Compound  Symmetry  Functional  Result
BiVO4  C2/c  r2SCAN meta-GGA  electrons per atom (filled shells, O 2p) 4.8; band centre from the valence band top (filled shells, O 2p) -2.05 eV
C₆H₁₄Mn₂N₂O₁₀P₂  P2₁/c, no. 14  r²SCAN+rVV10  electrons per atom (filled shells, C 2p) 2.3; band centre from the valence band top (filled shells, C 2p) -6.87 eV; electrons per atom (filled shells, P 3p) 1.4; band centre from the valence band top (filled shells, P 3p) -6.95 eV; electrons per atom (filled shells, O 2p) 4.9; band centre from the valence band top (filled shells, O 2p) -4.63 eV
Mg₆PdBi₃  P2₁/m, no. 11  r²SCAN+rVV10  electrons per atom (filled shells, Pd 4d) 9.7; band centre from the Fermi level (filled shells, Pd 4d) -3.35 eV; electrons per atom (filled shells, Bi 6s) 1.9; band centre from the Fermi level (filled shells, Bi 6s) -10.80 eV; electrons per atom (filled shells, Bi 6p) 4.3; band centre from the Fermi level (filled shells, Bi 6p) -2.29 eV
C₁₄H₁₄N₂O  P1̄, no. 2  r²SCAN+rVV10  electrons per atom (filled shells, N 2p) 3.1; band centre from the valence band top (filled shells, N 2p) -4.73 eV
C₂₂H₃₀CdCl₂N₁₀O₆S₂  P1̄, no. 2  r²SCAN+rVV10  electrons per atom (filled shells, Cd 4d) 10; band centre from the valence band top (filled shells, Cd 4d) -6.77 eV; electrons per atom (filled shells, C 2p) 2.7; band centre from the valence band top (filled shells, C 2p) -5.23 eV; electrons per atom (filled shells, O 2p) 4.5; band centre from the valence band top (filled shells, O 2p) -3.66 eV
PbGaO₂Cl  P2₁/m, no. 11  r²SCAN+rVV10  electrons per atom (filled shells, Pb 6s) 1.8; band centre from the valence band top (filled shells, Pb 6s) -5.34 eV; electrons per atom (filled shells, Pb 6p) 1.0; band centre from the valence band top (filled shells, Pb 6p) -2.47 eV; electrons per atom (filled shells, Ga 4s) 0.6; band centre from the valence band top (filled shells, Ga 4s) -5.78 eV
La₃Au₂Ga₄  C2/m, no. 12  r2SCAN meta-GGA  electrons per atom (filled shells, Ga 4s) 1.1; band centre from the Fermi level (filled shells, Ga 4s) -6.49 eV; electrons per atom (filled shells, Ga 4p) 2.2; band centre from the Fermi level (filled shells, Ga 4p) -2.41 eV
Tl3CaPu2Te6  C2/m  r²SCAN+rVV10  electrons per atom (filled shells, Te 5s) 1.7; band centre from the Fermi level (filled shells, Te 5s) -10.46 eV; electrons per atom (filled shells, Te 5p) 4.5; band centre from the Fermi level (filled shells, Te 5p) -1.93 eV
AgMnTeO₆  P3̄1c, no. 163  r2SCAN meta-GGA  electrons per atom (filled shells, Te 5p) 1.2; band centre from the Fermi level (filled shells, Te 5p) -6.19 eV; electrons per atom (filled shells, O 2p) 4.9; band centre from the Fermi level (filled shells, O 2p) -3.50 eV
Y₅Ag₂In  I4/mcm, no. 140  r2SCAN meta-GGA  electrons per atom (filled shells, Y 4d) 2.0; band centre from the Fermi level (filled shells, Y 4d) -1.33 eV; electrons per atom (filled shells, Ag 4d) 9.7; band centre from the Fermi level (filled shells, Ag 4d) -5.37 eV; electrons per atom (filled shells, In 5s) 1.2; band centre from the Fermi level (filled shells, In 5s) -5.60 eV
Ce2Ru2Pb  Cmmm  r2SCAN meta-GGA  electrons per atom (filled shells, Ce 5d) 2.4; band centre from the Fermi level (filled shells, Ce 5d) -2.48 eV; electrons per atom (filled shells, Ce 4f) 1.1; band centre from the Fermi level (filled shells, Ce 4f) -1.20 eV; electrons per atom (filled shells, Ru 4d) 7.3; band centre from the Fermi level (filled shells, Ru 4d) -2.28 eV
Na₃Pu₂F₈  Cmmm, no. 65  r²SCAN+U  electrons per atom (filled shells, Pu 6d) 0.8; band centre from the Fermi level (filled shells, Pu 6d) -8.22 eV; electrons per atom (filled shells, Pu 5f) 5.6; band centre from the Fermi level (filled shells, Pu 5f) -1.44 eV; electrons per atom (filled shells, F 2p) 5.6; band centre from the Fermi level (filled shells, F 2p) -7.61 eV
Pd₆Sb₂P  P6̄2m, no. 189  r2SCAN meta-GGA  electrons per atom (filled shells, Pd 4d) 9.3; band centre from the Fermi level (filled shells, Pd 4d) -3.61 eV; electrons per atom (filled shells, Sb 5s) 1.6; band centre from the Fermi level (filled shells, Sb 5s) -10.30 eV; electrons per atom (filled shells, Sb 5p) 3.3; band centre from the Fermi level (filled shells, Sb 5p) -4.52 eV
Sc3Pd4Ge2Si2  Immm  r2SCAN meta-GGA  electrons per atom (filled shells, Sc 3d) 1.8; band centre from the Fermi level (filled shells, Sc 3d) -2.17 eV; electrons per atom (filled shells, Pd 4d) 9.2; band centre from the Fermi level (filled shells, Pd 4d) -4.03 eV; electrons per atom (filled shells, Ge 4s) 1.4; band centre from the Fermi level (filled shells, Ge 4s) -9.00 eV
BiCoS₂  R3̄m, no. 166  r2SCAN meta-GGA  electrons per atom (filled shells, Bi 6s) 1.9; band centre from the Fermi level (filled shells, Bi 6s) -11.01 eV; electrons per atom (filled shells, Bi 6p) 2.8; band centre from the Fermi level (filled shells, Bi 6p) -3.37 eV; electrons per atom (filled shells, Co 3d) 7.6; band centre from the Fermi level (filled shells, Co 3d) -2.23 eV
CsRbB2Cl8  P-3  r²SCAN+rVV10  electrons per atom (filled shells, Cs 5p) 6.0; band centre from the valence band top (filled shells, Cs 5p) -5.82 eV; electrons per atom (filled shells, Rb 4p) 6.0; band centre from the valence band top (filled shells, Rb 4p) -8.58 eV; electrons per atom (filled shells, B 2p) 2.1; electrons per atom (filled shells, Cl 3p) 5.3
Y₃Ga₃V₂O₁₂  C2/c, no. 15  r²SCAN+U  electrons per atom (filled shells, V 3d) 3.1; band centre from the valence band top (filled shells, V 3d) -2.11 eV; electrons per atom (filled shells, O 2p) 5.0; band centre from the valence band top (filled shells, O 2p) -4.00 eV
Hf₂ZrGa₂  P4/mbm, no. 127  r2SCAN meta-GGA  electrons per atom (filled shells, Hf 5d) 3.0; band centre from the Fermi level (filled shells, Hf 5d) -1.51 eV; electrons per atom (filled shells, Zr 4d) 3.0; band centre from the Fermi level (filled shells, Zr 4d) -1.21 eV; electrons per atom (filled shells, Ga 4s) 1.0; band centre from the Fermi level (filled shells, Ga 4s) -6.62 eV
Y₈As₃Te₄Se  R3̄m, no. 166  r²SCAN+rVV10  electrons per atom (filled shells, Y 4d) 2.1; electrons per atom (filled shells, As 4s) 1.5; band centre from the Fermi level (filled shells, As 4s) -11.53 eV; electrons per atom (filled shells, As 4p) 3.9; band centre from the Fermi level (filled shells, As 4p) -3.46 eV; electrons per atom (filled shells, Te 5s) 1.6
YRhBi  P6̄2m, no. 189  r2SCAN meta-GGA  electrons per atom (filled shells, Bi 6p) 3.4; band centre from the Fermi level (filled shells, Bi 6p) -3.55 eV
Rb₃SmY₂S₆  C2/m, no. 12  r²SCAN+rVV10  electrons per atom (filled shells, Rb 4p) 6.0; band centre from the valence band top (filled shells, Rb 4p) -10.07 eV; electrons per atom (filled shells, Sm 5d) 1.8; electrons per atom (filled shells, Y 4d) 1.7; electrons per atom (filled shells, S 3p) 4.9; band centre from the valence band top (filled shells, S 3p) -1.36 eV
C₁₈H₁₄N₄S₃  C2/c, no. 15  r²SCAN+rVV10  electrons per atom (filled shells, S 3p) 3.6; band centre from the valence band top (filled shells, S 3p) -4.55 eV
TlPbO(AsO4)  C2/c  r2SCAN meta-GGA  electrons per atom (filled shells, O 2p) 4.9; band centre from the valence band top (filled shells, O 2p) -2.21 eV
TaRuCu₂  I4/mmm, no. 139  r2SCAN meta-GGA  electrons per atom (filled shells, Ta 5d) 4.0; band centre from the Fermi level (filled shells, Ta 5d) -3.41 eV; electrons per atom (filled shells, Ru 4d) 7.5; band centre from the Fermi level (filled shells, Ru 4d) -2.90 eV; electrons per atom (filled shells, Cu 3d) 9.7; band centre from the Fermi level (filled shells, Cu 3d) -3.44 eV